{"compound": "CsCuS", "space_group": "Cmcm", "system": "+1.2% strain applied along the [010] axis", "method": "Hartree-Fock", "calculated band-gap energy [eV]": 9.21}